Crystal  Space group  System  Method  Remark  Result
CrWTaC  P-3m1  -  LDA  -  DOS within ~0.2 eV of EF 0.807 states/eV per atom
Ta5CAs4  R-3m  at 3 GPa  GGA-PBE  -  DOS within ~0.2 eV of EF 0.659 states/eV per atom
YScAl2O6  P-3m1  -  r²SCAN  -  hole effective mass (harmonic mean over directions) 1.194 m_0
Ru2Bi2O7  Fd-3m  -0.5% biaxial strain in the (001) plane  RPBE  doubtful: the gap is so narrow that the bands may be crossed or inverted  calculated lowest direct band-gap energy E_dir 0.190 eV